DFT results

crystal; symmetry; case; theory; remark; result; measured
ordered In0.25Ga0.75Te; P63mc, hexagonal; tin dopant on a gallium site (site 1 of 3), 1 out of 18; HSE06+D3(BJ); -; "calculated widest gap near the Fermi level 0.424 eV; calculated gap between filled and empty levels 0.000 eV"; -
SrMgS2O8; R-3; N substituting for O (3-fold site), 1 in 24; r2SCAN; -; "calculated widest gap near the Fermi level 4.406 eV; calculated gap between filled and empty levels 1.748 eV"; -
ordered ZnGe0.5Si0.5As2; I-42m, tetragonal; gallium dopant on a silicon site, 1 out of 4; HSE06; -; "calculated widest gap near the Fermi level 0.451 eV; calculated gap between filled and empty levels 0.000 eV"; -
Cd8Se7Te; Pm; -; DD-RSH-CAM+SOC; -; "calculated widest gap near the Fermi level 1.388 eV; calculated gap between filled and empty levels 1.388 eV"; -
CaGd2O4; Fd-3m, cubic; neutral gadolinium-site vacancy, 28-site supercell; PBE0; -; "calculated widest gap near the Fermi level 4.024 eV; net spin moment of the cell 46 μB; largest spin moment on one atom 6.931 μB"; -
GaB4P4Sb; I-4; neutral P vacancy, 30-atom cell; HSE06; doubtful: the moment doesn't fit the electron count, so bands are partly filled on this k-mesh; "calculated widest gap near the Fermi level 0.574 eV; calculated gap between filled and empty levels 0.000 eV; net spin moment of the cell 0.750 μB; largest spin moment on one atom 0.264 μB"; -
FrLiZnPo2; I-4m2; Bi substituting for Po, 1 in 10; r2SCAN; -; "calculated widest gap near the Fermi level 0.507 eV; calculated gap between filled and empty levels 0.507 eV"; -
δ-strontium metasilicate; -; -; HSE06; -; "calculated widest gap near the Fermi level 6.209 eV; calculated gap between filled and empty levels 6.209 eV"; -
copper zinc silicon selenide; Pmn21, orthorhombic; silver dopant on a copper site, 1 out of 8; SCAN0; -; "calculated widest gap near the Fermi level 2.493 eV; calculated gap between filled and empty levels 2.493 eV"; undoped Cu2ZnSiSe4 (wurtz-stannite, Pmn21): band gap 2.2 eV (indirect, E parallel to c, extrapolated to 0 K)
B6P5As; Cm, monoclinic; neutral phosphorus-site vacancy (site 1 of 5), 24-site supercell; HSE06; doubtful: the cell, or its vacuum, may be too small for this result; "calculated widest gap near the Fermi level 1.564 eV; calculated gap between filled and empty levels 1.564 eV"; -
Cd3Hg2ZnTe6; Pm, monoclinic; -; HSE12s; -; "calculated widest gap near the Fermi level 0.995 eV; calculated gap between filled and empty levels 0.995 eV"; -
Sn3Ge5Si6; P1, triclinic; antimony dopant on a tin site (next to 1 Ge, 1 Si and 2 Sn), 1 out of 6; r2SCAN; -; "calculated widest gap near the Fermi level 0.284 eV; calculated gap between filled and empty levels 0.000 eV"; -
ordered Sr2PCl0.5Br0.5; P2/m, monoclinic; neutral phosphorus-site vacancy (site 1 of 2), 32-site supercell; DD-RSH-CAM; -; "calculated widest gap near the Fermi level 1.089 eV; calculated gap between filled and empty levels 0.000 eV"; -
CdHgZnS3; P1; -; r2SCAN+rVV10; -; "calculated widest gap near the Fermi level 1.187 eV; calculated gap between filled and empty levels 1.187 eV"; -
Cs3MnO3; P1, triclinic; strontium dopant on a cesium site (5-fold site), 1 out of 12; GW (G₀W₀@r2SCAN); doubtful; calculated widest gap near the Fermi level 1.123 eV; -
CaMg3O4; Pmmm; N substituting for O (site 2 of 3), 1 in 16; r2SCAN; -; "calculated widest gap near the Fermi level 3.110 eV; calculated gap between filled and empty levels 1.293 eV"; -
ordered Sn0.125Ge0.75Si0.125; I-4, tetragonal; -; PBEsol0+SOC; -; "calculated widest gap near the Fermi level 1.226 eV; calculated gap between filled and empty levels 1.226 eV"; -
KH8N3; C2221, orthorhombic; -; SCAN; -; "calculated widest gap near the Fermi level 2.662 eV; calculated gap between filled and empty levels 2.662 eV"; -
Cs2MgCdBi2; P-4m2; neutral Cd-on-Mg antisite, 24-atom cell; HSE06; -; "calculated widest gap near the Fermi level 0.275 eV; calculated gap between filled and empty levels 0.275 eV"; -
Ag3PtF7; Cm, monoclinic; -; HSE06; -; "calculated widest gap near the Fermi level 2.776 eV; calculated gap between filled and empty levels 2.776 eV"; -
ordered CuIn0.5Al0.5S0.5Se1.5; P1, triclinic; bromine dopant on a sulfur site, 1 out of 4; OFR2; -; "calculated widest gap near the Fermi level 0.373 eV; calculated gap between filled and empty levels 0.000 eV"; -
ordered GaAs0.5Sb0.5; Pmn21, orthorhombic; -; HSE06; -; "calculated widest gap near the Fermi level 0.656 eV; calculated gap between filled and empty levels 0.656 eV"; GaAs0.5Sb0.5 (alloy, F-43m): band gap 0.81 eV
SbGaS2Te; Cc; Bi substituting for Te, 1 in 6; r2SCAN; doubtful; calculated widest gap near the Fermi level 0.744 eV; -
Pb3Zr2TiO9; Cm, monoclinic; tin dopant on a zirconium site, 1 out of 6; DD-RSH-CAM; -; "calculated widest gap near the Fermi level 4.816 eV; calculated gap between filled and empty levels 4.816 eV"; -